{"formula": "Mg₂AsCl", "sg": "P3m1, trigonal", "case": "-1.2% biaxial strain in the (0001) plane", "xc": "PBEsol", "strain energy Es [meV atom⁻¹]": 2.219, "average in-plane stress (tensile positive) [GPa]": -1.300}
{"formula": "Hf₂MoN₃", "sg": "P3̄m1, trigonal", "xc": "LAK", "DOS within ~0.2 eV of EF [states/eV per atom]": 0.441}
{"formula": "NaAlSSe", "sg": "R3m", "xc": "revPBE+D3(BJ)", "volume [Å³/atom]": 24.6}
{"formula": "BaCu3O4", "sg": "Cmmm", "case": "+3% biaxial strain in the (001) plane", "xc": "WC", "DOS within ~0.2 eV of EF [states/eV per atom]": 0.399}